Relaxed structures from a DFT study of interstitial H in amorphous In-W-Zn oxide (In:W:Zn = 3:1:2)

They can include metastable forms and reference structures, such as a clean host or a free molecule. Learned potentials proposed many of the starting structures, and made any amorphous part.

A periodic cell (HIn30O95W10Zn20, charge +1), relaxed in r2SCAN:
156
Lattice="12.8307 0 0 0 12.8307 0 0 0 12.8307" pbc="T T T"
O 12.235 0.217 0.193
O 2.306 5.183 0.168
O 0.846 2.719 0.259
O 7.077 11.186 0.341
In 10.838 11.166 0.273
O 4.499 2.784 0.428
In 8.985 3.358 0.448
In 7.03 6.396 0.604
O 9.247 9.509 0.58
O 3.417 8.755 0.712
O 11.552 8.487 0.945
In 4.162 4.808 1.081
W 12.239 1.743 1.168
W 0.803 4.717 1.25
O 1.056 10.853 1.18
O 6.683 8.573 1.344
In 2.744 1.739 1.376
O 7.793 1.833 1.435
In 0.824 8.77 1.546
O 8.911 6.939 1.565
Zn 5.849 1.926 1.662
In 8.693 12.745 1.916
O 6.247 4.806 1.986
W 10.209 7.964 2.14
O 2.351 3.69 2.212
O 10.448 11.607 2.186
O 0.917 1.009 2.262
O 12.477 3.636 2.289
O 0.837 6.119 2.343
O 9.492 3.896 2.411
Zn 4.081 8.168 2.429
O 11.101 1.478 2.495
O 4.252 1.123 2.646
O 4.074 6.222 2.68
Zn 6.756 9.759 3.018
O 7.339 11.568 2.961
In 0.63 11.851 3.011
O 2.142 8.388 3.14
O 11.087 6.78 3.177
Zn 10.979 4.626 3.318
O 9.547 9.075 3.336
O 12.497 9.791 3.298
In 8.302 2.688 3.643
O 4.878 9.437 3.578
O 6.186 2.268 3.652
W 6.076 5.277 3.785
O 9.004 0.695 3.947
Zn 1.575 3.043 3.9
Zn 10.77 10.732 3.937
In 2.346 6.483 4.022
O 6.391 7.003 4.027
Zn 3.977 10.97 4.321
O 2.119 11.184 4.309
O 7.557 4.584 4.427
W 4.762 1.381 4.583
O 12.085 12.306 4.558
In 11.083 1.35 4.72
O 4.802 4.55 4.786
In 1.104 9.374 4.774
O 5.119 12.477 4.804
O 2.979 1.766 4.925
In 7.874 11.866 4.921
O 0.108 2.421 4.991
O 2.006 4.682 4.978
O 7.119 9.685 5.018
Zn 11.591 7.07 5.137
O 11.457 5.08 5.163
O 9.608 2.851 5.367
In 5.455 8.355 5.42
O 0.727 7.349 5.466
O 9.693 10.856 5.609
O 3.725 7.136 5.66
O 5.457 1.966 6.125
In 8.69 8.943 6.143
Zn 1.48 1.785 6.299
In 0.359 4.726 6.282
O 10.527 8.076 6.314
O 4.34 10.04 6.279
Zn 10.165 4.437 6.528
In 3.643 5.21 6.53
O 0.318 10.024 6.551
In 12.345 11.923 6.64
O 7.91 12.817 6.737
O 6.942 7.555 6.84
O 10.832 0.657 6.86
In 8.836 1.801 7.043
O 8.511 5.267 7.028
Zn 1.448 7.561 7.373
Zn 11.616 9.181 7.457
O 0.777 0.48 7.571
O 0.634 3.13 7.571
O 3.501 3.417 7.576
O 5.729 5.115 7.602
O 1.799 5.676 7.608
O 11.515 5.533 7.828
In 9.317 11.645 7.821
O 8.223 9.904 7.942
In 5.471 2.995 7.996
W 7.293 6.112 8.003
W 3.834 10.134 8
O 10.198 3.061 8.084
O 2.575 8.907 8.215
O 11.248 10.935 8.306
O 3.29 11.781 8.319
In 11.964 1.891 8.471
O 7.351 2.294 8.474
O 12.595 7.887 8.606
Zn 2.073 0.238 9.006
H 7.691 0.436 9.006
O 8.573 7.287 8.951
O 5.237 9.802 9.028
In 1.998 3.823 9.062
W 11.799 6.414 9.365
O 6.04 7.04 9.377
In 7.182 8.895 9.425
O 8.329 12.685 9.465
Zn 9.192 3.711 9.558
O 7.672 4.978 9.604
O 11.081 0.61 9.851
O 2.738 1.883 9.89
Zn 11.942 11.719 9.982
O 0.405 5.724 10.136
O 0.141 2.934 10.205
O 5.34 3.363 10.2
O 10.577 5.035 10.294
O 3.087 5.105 10.295
In 5.135 5.506 10.431
O 0.856 12.563 10.443
Zn 7.051 2.45 10.483
O 10.871 7.516 10.612
O 3.516 7.777 10.785
In 8.932 6.343 10.854
O 7.871 10.171 10.958
Zn 1.168 1.649 11.226
O 8.808 2.612 11.221
O 6.103 0.873 11.258
Zn 10.11 1.171 11.319
In 4.258 1.819 11.329
O 2.981 10.605 11.334
Zn 11.854 3.936 11.39
In 1.963 6.468 11.387
In 7.536 12.253 11.359
O 12.007 10.52 11.572
Zn 12.052 8.565 11.735
O 7.703 7.779 11.827
W 3.855 9.147 11.872
O 5.585 9.425 11.85
In 1.381 11.712 12.213
O 1.002 8.066 12.33
O 2.652 0.679 12.415
O 8.33 5.121 12.456
O 5.225 5.949 12.484
O 9.329 12.627 12.526
O 11.016 2.631 12.782
O 12.47 5.175 12.803
W 7.556 9.481 12.778

A periodic cell (HIn30O95W10Zn20, charge +1), relaxed in HSE06:
156
Lattice="12.8307 0 0 0 12.8307 0 0 0 12.8307" pbc="T T T"
O 12.219 0.233 0.201
O 2.315 5.201 0.189
In 10.789 11.2 0.25
O 0.846 2.715 0.257
O 7.063 11.156 0.33
O 4.499 2.798 0.424
In 8.991 3.357 0.453
O 9.245 9.504 0.535
In 7.042 6.381 0.587
O 3.422 8.761 0.717
O 11.55 8.461 0.963
In 4.165 4.821 1.08
W 12.237 1.75 1.163
O 1.101 10.888 1.177
W 0.818 4.702 1.266
O 6.702 8.574 1.338
In 2.751 1.747 1.37
O 7.787 1.838 1.426
In 0.818 8.823 1.531
O 8.909 6.939 1.558
Zn 5.844 1.942 1.675
In 8.655 12.756 1.915
O 6.234 4.826 1.989
W 10.21 7.943 2.137
O 0.933 1.01 2.242
O 2.352 3.682 2.2
O 10.392 11.62 2.154
O 12.478 3.629 2.28
O 9.491 3.872 2.419
O 0.839 6.071 2.373
Zn 4.057 8.167 2.446
O 11.139 1.474 2.504
O 4.243 1.159 2.656
O 4.07 6.215 2.695
Zn 6.746 9.768 3.027
O 7.326 11.584 2.981
In 0.66 11.877 3.013
O 2.106 8.378 3.122
O 11.066 6.773 3.191
Zn 10.982 4.626 3.316
O 9.566 9.078 3.299
O 12.512 9.843 3.261
O 4.877 9.419 3.599
O 6.201 2.227 3.675
In 8.301 2.685 3.652
W 6.057 5.282 3.783
O 9.015 0.703 3.933
Zn 1.601 3.047 3.907
Zn 10.779 10.76 3.902
In 2.337 6.498 4.035
O 6.386 6.991 4.052
Zn 3.976 10.953 4.334
O 2.119 11.165 4.301
O 7.529 4.575 4.402
O 12.098 12.329 4.545
W 4.754 1.384 4.59
In 11.09 1.363 4.716
O 4.799 4.536 4.774
In 1.072 9.388 4.756
O 5.073 12.491 4.808
O 2.973 1.77 4.923
In 7.93 11.859 4.914
O 0.109 2.44 4.994
O 2.005 4.697 4.975
O 7.135 9.671 5.019
O 11.473 5.07 5.179
Zn 11.591 7.055 5.162
O 9.596 2.841 5.373
In 5.47 8.347 5.434
O 0.731 7.384 5.456
O 9.709 10.846 5.596
O 3.74 7.119 5.655
O 5.423 1.956 6.134
In 8.688 8.941 6.151
Zn 1.456 1.741 6.285
In 0.365 4.673 6.276
O 10.514 8.082 6.313
O 4.362 10.027 6.3
Zn 10.159 4.435 6.527
In 3.636 5.203 6.513
O 0.274 10.05 6.515
In 12.312 11.934 6.631
O 7.958 12.805 6.727
O 10.861 0.691 6.841
O 6.935 7.564 6.875
O 8.521 5.314 7.004
In 8.862 1.788 7.051
Zn 1.437 7.541 7.37
Zn 11.608 9.195 7.452
O 0.775 0.452 7.575
O 0.659 3.105 7.576
O 3.536 3.459 7.606
O 5.769 5.105 7.567
O 1.786 5.655 7.585
O 11.514 5.531 7.853
O 8.207 9.895 7.939
In 9.289 11.619 7.85
In 5.495 3.008 7.989
W 7.3 6.099 8.005
W 3.836 10.12 8.005
O 10.21 3.054 8.081
O 2.567 8.915 8.193
O 11.224 10.957 8.303
O 3.307 11.761 8.332
In 11.977 1.896 8.472
O 7.352 2.262 8.459
O 12.581 7.888 8.597
Zn 2.078 0.225 9.011
H 7.716 0.459 9.022
O 8.555 7.294 8.97
O 5.22 9.764 9.036
In 2.014 3.818 9.06
W 11.801 6.423 9.367
O 6.038 6.993 9.389
In 7.167 8.872 9.41
O 8.327 12.683 9.479
Zn 9.241 3.715 9.573
O 7.721 4.969 9.564
O 11.108 0.628 9.855
O 2.75 1.881 9.896
Zn 11.946 11.724 9.993
O 0.405 5.762 10.142
O 0.156 2.95 10.195
O 5.351 3.38 10.193
O 10.594 5.049 10.313
O 3.057 5.109 10.312
In 5.09 5.507 10.442
Zn 7.059 2.444 10.466
O 0.872 12.555 10.468
O 10.872 7.516 10.598
In 8.932 6.34 10.846
O 3.486 7.775 10.811
O 7.82 10.155 10.943
O 6.095 0.868 11.234
Zn 1.173 1.659 11.217
O 8.811 2.623 11.221
Zn 10.07 1.153 11.291
In 4.273 1.838 11.324
Zn 11.877 3.944 11.402
In 1.939 6.47 11.418
O 3.007 10.607 11.357
In 7.494 12.226 11.351
O 11.947 10.523 11.578
Zn 12.033 8.58 11.743
O 7.706 7.766 11.83
W 3.853 9.138 11.884
O 5.575 9.385 11.866
In 1.443 11.747 12.23
O 0.989 8.081 12.345
O 2.683 0.696 12.419
O 8.349 5.118 12.454
O 5.238 5.933 12.485
O 9.282 12.63 12.505
O 11.018 2.644 12.803
O 12.506 5.177 12.817
W 7.554 9.463 12.768

A periodic cell (HIn30O95W10Zn20, charge +1), relaxed in r2SCAN:
156
Lattice="12.8307 0 0 0 12.8307 0 0 0 12.8307" pbc="T T T"
O 10.933 2.674 0.132
O 2.276 5.175 0.092
O 12.248 0.262 0.234
O 0.799 2.749 0.239
In 10.824 11.249 0.217
O 4.456 2.819 0.409
In 8.887 3.303 0.427
O 9.342 9.472 0.528
O 7.236 11.215 0.453
In 7.061 6.396 0.606
O 3.444 8.814 0.722
O 11.626 8.402 0.943
In 4.139 4.842 1.053
W 12.202 1.796 1.214
W 0.783 4.745 1.209
O 1.122 10.886 1.165
In 2.713 1.776 1.347
O 7.735 1.778 1.399
O 6.762 8.589 1.361
O 8.963 6.911 1.529
In 0.879 8.798 1.502
Zn 5.803 1.933 1.632
In 8.636 12.729 1.936
O 6.261 4.824 1.98
W 10.265 7.92 2.124
O 10.402 11.63 2.136
O 2.331 3.732 2.184
O 0.938 1.085 2.315
O 12.491 3.675 2.313
O 0.844 6.17 2.269
O 9.436 3.873 2.408
Zn 4.104 8.192 2.441
O 4.211 1.168 2.648
O 11.139 1.493 2.589
O 4.06 6.241 2.65
In 0.696 11.894 2.991
O 2.168 8.408 3.117
Zn 6.829 9.757 3.056
O 7.329 11.584 3.058
O 11.097 6.741 3.205
O 12.539 9.833 3.244
Zn 10.927 4.613 3.32
O 9.588 9.068 3.271
O 6.169 2.299 3.613
O 4.929 9.454 3.587
In 8.277 2.686 3.664
W 6.082 5.283 3.774
Zn 10.817 10.734 3.841
Zn 1.599 3.039 3.893
O 9.003 0.707 3.966
In 2.316 6.493 3.988
O 6.371 7.01 4.024
Zn 4.008 10.981 4.306
O 2.155 11.192 4.295
O 7.548 4.603 4.461
O 12.141 12.353 4.518
W 4.749 1.412 4.572
In 11.103 1.376 4.745
O 4.787 4.54 4.743
In 1.119 9.39 4.738
O 5.082 12.517 4.8
O 2.971 1.786 4.965
O 1.994 4.696 4.958
In 8.009 11.844 4.984
O 0.14 2.514 5.11
O 7.199 9.689 5.059
O 11.446 5.038 5.182
Zn 11.624 7.015 5.164
O 9.591 2.862 5.372
O 0.752 7.367 5.428
In 5.482 8.4 5.423
O 9.849 10.842 5.543
O 3.728 7.179 5.632
O 5.518 1.982 6.094
In 8.804 9.038 6.208
In 0.346 4.547 6.284
O 4.373 10.093 6.306
Zn 1.473 1.733 6.366
O 10.557 8.005 6.363
In 3.662 5.241 6.455
O 0.355 9.985 6.537
Zn 10.137 4.429 6.553
In 12.231 11.823 6.573
O 10.837 0.658 6.793
O 6.97 7.614 6.815
O 7.995 12.74 6.831
In 8.82 1.772 7.024
O 8.518 5.281 7.148
Zn 1.513 7.544 7.306
O 3.551 3.413 7.477
Zn 11.715 9.059 7.479
O 0.683 0.415 7.551
O 5.718 5.201 7.592
O 1.815 5.642 7.553
O 0.623 3.088 7.798
O 11.563 5.477 7.828
In 5.534 3.08 7.918
W 7.279 6.23 8.002
O 8.284 9.977 8.01
W 3.825 10.188 8.014
O 10.17 3.031 8.085
O 2.614 8.906 8.197
In 9.365 11.75 8.179
O 11.276 10.785 8.271
O 3.227 11.825 8.343
In 11.844 1.75 8.449
O 7.427 2.488 8.426
O 12.7 7.764 8.657
H 7.109 12.694 8.905
Zn 1.966 0.273 9.009
In 2.178 3.941 8.97
O 8.57 7.331 8.968
O 5.235 9.91 9.053
O 6.026 7.15 9.343
W 11.879 6.287 9.384
O 10.642 0.2 9.54
Zn 9.008 3.712 9.477
In 7.179 8.971 9.461
O 7.888 12.677 9.476
O 7.527 5.071 9.699
Zn 11.938 11.586 9.931
O 2.492 2.015 9.957
O 5.314 3.263 10.123
O 10.514 5.017 10.217
O 3.238 5.205 10.222
O 0.456 5.478 10.161
Zn 7.029 2.231 10.403
In 5.335 5.456 10.416
O 0.741 12.569 10.419
O 12.1 2.331 10.513
O 10.958 7.431 10.616
O 3.579 7.874 10.806
In 8.953 6.36 10.854
O 7.921 10.211 11.001
Zn 10.278 1.24 11.138
Zn 0.969 1.689 11.247
O 8.798 2.558 11.165
In 4.165 1.858 11.309
In 2.044 6.499 11.313
O 2.995 10.675 11.339
O 5.996 0.861 11.387
Zn 11.646 3.938 11.449
In 7.53 12.322 11.489
O 12.038 10.5 11.595
Zn 12.075 8.538 11.738
O 7.712 7.79 11.83
W 3.898 9.237 11.892
O 5.63 9.546 11.906
In 1.357 11.746 12.188
O 1.052 8.061 12.278
O 2.594 0.716 12.382
O 8.352 5.111 12.449
O 9.399 12.724 12.434
O 5.267 5.934 12.464
O 12.393 5.157 12.797
W 7.635 9.492 12.792

A periodic cell (HIn30O95W10Zn20, charge +1), relaxed in HSE06:
156
Lattice="12.8307 0 0 0 12.8307 0 0 0 12.8307" pbc="T T T"
O 10.934 2.674 0.146
O 2.283 5.184 0.109
O 12.231 0.273 0.231
O 0.799 2.74 0.238
In 10.783 11.28 0.191
O 4.458 2.828 0.41
In 8.894 3.293 0.437
O 7.221 11.186 0.444
O 9.332 9.464 0.514
In 7.074 6.372 0.593
O 3.455 8.824 0.723
In 4.143 4.85 1.048
O 11.616 8.376 0.96
W 12.203 1.794 1.209
W 0.793 4.721 1.215
O 1.143 10.909 1.155
In 2.723 1.776 1.349
O 7.73 1.771 1.384
O 6.768 8.592 1.357
O 8.945 6.91 1.545
In 0.863 8.838 1.486
Zn 5.802 1.944 1.649
In 8.605 12.738 1.948
O 6.249 4.841 1.984
W 10.257 7.901 2.124
O 10.354 11.64 2.103
O 2.331 3.716 2.174
O 0.948 1.069 2.284
O 12.492 3.655 2.303
O 0.842 6.111 2.295
O 9.434 3.844 2.42
Zn 4.079 8.191 2.453
O 11.169 1.48 2.589
O 4.21 1.194 2.66
O 4.056 6.232 2.658
In 0.715 11.907 2.99
O 2.13 8.39 3.094
Zn 6.814 9.769 3.066
O 7.32 11.598 3.082
O 11.078 6.731 3.209
O 12.551 9.87 3.212
Zn 10.934 4.609 3.317
O 9.609 9.062 3.252
O 6.183 2.273 3.635
O 4.923 9.439 3.603
In 8.276 2.688 3.683
W 6.069 5.293 3.772
Zn 10.824 10.758 3.805
Zn 1.614 3.052 3.901
O 9.008 0.718 3.96
In 2.308 6.5 3.992
O 6.366 7.005 4.04
Zn 4.009 10.975 4.314
O 2.155 11.168 4.273
O 7.529 4.607 4.44
O 12.155 12.367 4.512
W 4.746 1.419 4.582
In 11.11 1.383 4.738
O 4.793 4.539 4.741
In 1.096 9.396 4.716
O 5.05 12.533 4.808
O 2.975 1.795 4.966
O 1.99 4.711 4.962
In 8.044 11.848 4.985
O 0.143 2.519 5.107
O 7.206 9.68 5.067
O 11.459 5.031 5.198
Zn 11.621 7.006 5.175
O 9.582 2.853 5.381
O 0.755 7.391 5.422
In 5.49 8.395 5.43
O 9.853 10.839 5.508
O 3.74 7.166 5.623
O 5.494 1.978 6.104
In 8.811 9.053 6.202
In 0.353 4.535 6.288
O 4.388 10.087 6.318
Zn 1.456 1.72 6.358
In 3.66 5.241 6.443
O 10.55 8.022 6.351
O 0.332 10.01 6.5
Zn 10.128 4.433 6.554
In 12.23 11.844 6.567
O 10.871 0.689 6.777
O 6.95 7.615 6.845
O 8.048 12.733 6.833
In 8.845 1.766 7.035
O 8.511 5.309 7.147
Zn 1.511 7.535 7.307
O 3.579 3.443 7.49
O 1.817 5.633 7.543
Zn 11.715 9.079 7.463
O 0.688 0.413 7.562
O 5.733 5.203 7.598
O 0.637 3.091 7.801
O 11.56 5.481 7.847
In 5.554 3.093 7.917
W 7.276 6.232 8.013
O 8.303 9.967 8.009
W 3.834 10.184 8.013
O 10.173 3.03 8.086
O 2.619 8.919 8.183
In 9.365 11.736 8.207
O 11.278 10.807 8.258
O 3.244 11.813 8.348
In 11.85 1.761 8.448
O 7.425 2.461 8.416
O 12.688 7.769 8.644
H 7.128 12.711 8.898
Zn 1.975 0.265 9.018
In 2.198 3.942 8.963
O 8.554 7.333 8.985
O 5.235 9.894 9.045
W 11.877 6.303 9.384
O 6.028 7.135 9.361
In 7.181 8.968 9.443
O 10.649 0.205 9.52
Zn 9.023 3.717 9.484
O 7.884 12.642 9.488
O 7.538 5.068 9.691
Zn 11.944 11.589 9.937
O 2.504 2.022 9.965
O 5.317 3.274 10.119
O 10.521 5.031 10.225
O 3.219 5.209 10.233
O 0.45 5.519 10.163
Zn 7.031 2.228 10.396
In 5.313 5.456 10.412
O 0.759 12.558 10.441
O 12.101 2.334 10.501
O 10.956 7.433 10.602
O 3.547 7.876 10.829
In 8.948 6.35 10.851
O 7.891 10.185 11
Zn 10.245 1.229 11.116
Zn 0.967 1.697 11.236
O 8.796 2.568 11.165
In 4.177 1.874 11.311
In 2.026 6.496 11.336
O 5.984 0.849 11.352
O 3.021 10.679 11.361
Zn 11.64 3.935 11.451
In 7.488 12.291 11.488
O 11.982 10.5 11.596
Zn 12.057 8.549 11.747
O 7.726 7.77 11.851
W 3.9 9.232 11.9
O 5.626 9.509 11.909
In 1.411 11.777 12.201
O 1.034 8.06 12.296
O 2.627 0.727 12.39
O 9.359 12.717 12.399
O 8.384 5.102 12.46
O 5.287 5.906 12.459
O 12.421 5.142 12.804
W 7.633 9.47 12.792

A periodic cell (HIn30O95W10Zn20, charge +1), relaxed in r2SCAN:
156
Lattice="12.8307 0 0 0 12.8307 0 0 0 12.8307" pbc="T T T"
O 10.96 2.69 0.126
O 2.29 5.191 0.102
O 12.26 0.274 0.206
O 0.821 2.758 0.23
In 10.843 11.248 0.208
O 4.453 2.835 0.407
O 7.225 11.229 0.43
In 8.926 3.332 0.455
O 9.359 9.496 0.517
In 7.061 6.429 0.59
O 3.485 8.825 0.703
O 11.638 8.407 0.94
In 4.156 4.855 1.048
W 12.229 1.799 1.202
W 0.802 4.756 1.222
O 1.123 10.885 1.155
In 2.729 1.78 1.343
O 6.787 8.597 1.327
O 7.774 1.798 1.414
O 8.989 6.913 1.503
In 0.894 8.797 1.511
Zn 5.827 1.93 1.592
In 8.686 12.752 1.942
O 6.28 4.841 1.96
W 10.282 7.918 2.119
O 10.445 11.637 2.128
O 2.348 3.737 2.185
O 0.95 1.079 2.295
O 12.509 3.676 2.309
O 0.862 6.178 2.286
O 9.468 3.89 2.424
Zn 4.128 8.209 2.431
O 4.234 1.165 2.632
O 11.146 1.499 2.565
O 4.085 6.256 2.644
Zn 6.872 9.748 3.044
In 0.717 11.892 2.986
O 2.199 8.42 3.12
O 7.4 11.568 3.05
O 11.11 6.746 3.211
O 12.568 9.82 3.243
Zn 10.961 4.622 3.329
O 9.593 9.069 3.258
O 6.185 2.308 3.583
O 4.968 9.461 3.578
In 8.29 2.697 3.664
W 6.102 5.3 3.754
Zn 10.849 10.723 3.815
Zn 1.667 3.053 3.905
O 9.03 0.72 3.971
In 2.357 6.508 3.999
O 6.398 7.028 3.996
Zn 4.039 10.985 4.299
O 2.184 11.195 4.286
O 7.567 4.62 4.441
O 12.158 12.367 4.495
W 4.782 1.415 4.554
In 11.14 1.404 4.715
O 4.813 4.552 4.726
In 1.142 9.406 4.754
O 5.122 12.521 4.78
O 3.002 1.78 4.96
O 2.036 4.707 4.963
In 8.071 11.833 4.98
O 0.183 2.523 5.089
O 7.239 9.685 5.058
O 11.491 5.042 5.186
Zn 11.666 7.02 5.166
O 9.612 2.882 5.364
O 0.789 7.38 5.432
In 5.512 8.402 5.416
O 9.915 10.823 5.531
O 3.769 7.168 5.643
O 5.566 1.996 6.067
In 8.841 9.019 6.193
Zn 1.462 1.678 6.345
In 0.386 4.531 6.282
O 4.401 10.097 6.292
O 10.581 7.978 6.376
Zn 10.173 4.436 6.548
In 3.709 5.222 6.461
O 0.316 10.007 6.525
In 12.13 11.811 6.552
O 10.879 0.723 6.755
O 6.984 7.559 6.786
O 8.074 12.725 6.825
In 8.869 1.765 7.01
O 8.531 5.238 7.136
Zn 1.538 7.522 7.311
O 0.666 0.381 7.542
O 3.594 3.394 7.486
Zn 11.722 9.059 7.497
O 5.748 5.149 7.613
O 1.847 5.623 7.553
O 0.645 3.069 7.793
O 11.576 5.466 7.836
In 5.575 3.025 7.933
W 7.307 6.202 7.991
O 8.279 9.899 8.004
W 3.839 10.188 7.998
O 10.178 3.033 8.088
O 2.605 8.925 8.162
O 11.218 10.779 8.284
In 9.264 11.696 8.281
O 3.257 11.827 8.344
In 11.859 1.742 8.441
O 7.413 2.283 8.506
O 12.722 7.759 8.655
Zn 1.961 0.25 8.988
H 7.35 0.449 9.016
In 2.205 3.92 8.962
O 8.58 7.289 8.963
O 5.222 9.856 9.049
O 6.044 7.124 9.331
W 11.892 6.288 9.386
O 10.585 0.207 9.531
Zn 9.063 3.698 9.498
In 7.175 8.95 9.488
O 7.67 12.478 9.471
O 7.553 5.014 9.694
Zn 11.919 11.598 9.912
O 2.504 1.995 9.951
O 5.298 3.286 10.134
O 10.536 5.013 10.235
O 3.228 5.203 10.223
O 0.462 5.476 10.167
In 5.317 5.47 10.402
O 0.732 12.564 10.403
O 12.103 2.316 10.508
Zn 7.016 2.427 10.556
O 10.967 7.434 10.609
O 3.576 7.875 10.79
In 8.96 6.341 10.857
O 7.974 10.222 10.988
Zn 10.307 1.246 11.158
Zn 0.98 1.678 11.239
O 8.83 2.575 11.194
In 4.164 1.853 11.316
In 2.044 6.501 11.319
O 3.01 10.68 11.33
O 6.049 0.989 11.544
Zn 11.688 3.939 11.453
In 7.535 12.392 11.509
O 12.046 10.503 11.577
Zn 12.086 8.54 11.736
O 7.728 7.798 11.802
W 3.921 9.24 11.867
O 5.656 9.542 11.853
In 1.358 11.735 12.171
O 1.061 8.068 12.285
O 2.598 0.709 12.379
O 8.334 5.109 12.45
O 5.268 5.951 12.45
O 9.416 12.738 12.453
O 12.416 5.169 12.804
W 7.66 9.521 12.761

A periodic cell (HIn30O95W10Zn20, charge +1), relaxed in HSE06:
156
Lattice="12.8307 0 0 0 12.8307 0 0 0 12.8307" pbc="T T T"
O 10.96 2.689 0.145
O 2.298 5.197 0.117
O 12.246 0.283 0.213
O 0.819 2.749 0.232
In 10.799 11.278 0.184
O 4.462 2.839 0.41
O 7.219 11.201 0.421
In 8.929 3.32 0.459
O 9.349 9.486 0.49
In 7.075 6.404 0.583
O 3.477 8.832 0.715
In 4.159 4.859 1.047
O 11.632 8.389 0.957
W 12.228 1.797 1.201
W 0.814 4.73 1.227
O 1.151 10.911 1.151
In 2.74 1.777 1.345
O 6.795 8.594 1.33
O 7.764 1.791 1.395
O 8.98 6.911 1.512
In 0.883 8.841 1.494
Zn 5.825 1.944 1.623
In 8.642 12.752 1.943
O 6.268 4.853 1.97
W 10.279 7.9 2.117
O 10.389 11.647 2.096
O 2.351 3.719 2.174
O 0.964 1.067 2.273
O 12.514 3.658 2.304
O 0.863 6.118 2.309
O 9.465 3.859 2.432
Zn 4.101 8.201 2.447
O 4.232 1.19 2.648
O 11.184 1.487 2.575
O 4.079 6.241 2.656
In 0.737 11.907 2.988
O 2.157 8.398 3.099
Zn 6.85 9.759 3.054
O 7.373 11.585 3.069
O 11.095 6.736 3.212
O 9.613 9.063 3.234
O 12.577 9.862 3.213
Zn 10.966 4.616 3.323
O 6.201 2.276 3.614
O 4.955 9.442 3.598
In 8.292 2.693 3.679
W 6.088 5.302 3.757
Zn 10.853 10.753 3.786
Zn 1.664 3.058 3.907
O 9.033 0.725 3.955
In 2.344 6.51 4.004
O 6.391 7.014 4.022
Zn 4.037 10.975 4.312
O 2.182 11.171 4.269
O 7.547 4.614 4.424
O 12.173 12.377 4.496
W 4.774 1.419 4.568
In 11.14 1.4 4.719
O 4.814 4.542 4.725
In 1.117 9.407 4.728
O 5.085 12.534 4.794
O 3.001 1.787 4.96
O 2.026 4.716 4.963
In 8.091 11.839 4.973
O 0.178 2.525 5.094
O 7.239 9.67 5.061
O 11.498 5.034 5.2
Zn 11.659 7.009 5.175
O 9.601 2.864 5.375
O 0.788 7.399 5.426
In 5.517 8.392 5.427
O 9.901 10.824 5.495
O 3.775 7.153 5.633
O 5.53 1.989 6.082
In 8.845 9.037 6.182
Zn 1.457 1.684 6.343
In 0.388 4.523 6.284
O 4.415 10.086 6.311
In 3.701 5.219 6.446
O 10.576 8.005 6.357
Zn 10.159 4.437 6.547
O 0.316 10.026 6.493
In 12.177 11.839 6.555
O 10.909 0.734 6.752
O 6.956 7.572 6.834
O 8.115 12.725 6.814
In 8.88 1.762 7.025
O 8.527 5.282 7.12
Zn 1.538 7.518 7.31
O 3.61 3.423 7.498
O 1.845 5.617 7.54
Zn 11.726 9.081 7.473
O 0.688 0.392 7.557
O 5.763 5.152 7.606
O 0.651 3.081 7.798
In 5.581 3.043 7.934
O 11.564 5.479 7.858
W 7.302 6.199 8.003
O 8.312 9.905 7.997
W 3.852 10.18 8.005
O 10.179 3.031 8.087
O 2.621 8.929 8.16
O 11.243 10.806 8.262
In 9.298 11.696 8.261
In 11.866 1.755 8.443
O 3.274 11.81 8.353
O 7.398 2.271 8.48
O 12.711 7.768 8.641
Zn 1.982 0.247 9.005
H 7.361 0.411 8.997
In 2.216 3.927 8.956
O 8.566 7.297 8.979
O 5.232 9.845 9.045
W 11.888 6.312 9.386
O 6.049 7.105 9.356
In 7.186 8.946 9.447
O 10.616 0.215 9.511
Zn 9.098 3.714 9.514
O 7.739 12.485 9.472
O 7.577 5.013 9.671
Zn 11.934 11.601 9.92
O 2.519 2.01 9.96
O 5.306 3.308 10.134
O 3.205 5.21 10.232
O 0.454 5.523 10.169
O 10.544 5.034 10.252
In 5.288 5.476 10.409
O 0.757 12.557 10.428
O 12.11 2.327 10.499
Zn 7.025 2.399 10.518
O 10.964 7.445 10.594
O 3.553 7.873 10.824
In 8.951 6.337 10.852
O 7.92 10.189 10.982
Zn 10.272 1.233 11.13
Zn 0.981 1.689 11.231
O 8.831 2.586 11.188
In 4.178 1.873 11.316
In 2.026 6.5 11.342
O 3.026 10.679 11.354
O 6.033 0.954 11.459
Zn 11.683 3.938 11.46
In 7.496 12.345 11.492
O 12 10.51 11.584
Zn 12.069 8.556 11.744
O 7.735 7.777 11.826
W 3.913 9.234 11.888
O 5.639 9.514 11.886
In 1.406 11.769 12.189
O 1.046 8.07 12.299
O 2.63 0.723 12.386
O 9.376 12.729 12.413
O 8.36 5.101 12.456
O 5.286 5.925 12.453
O 12.443 5.156 12.815
W 7.653 9.495 12.761
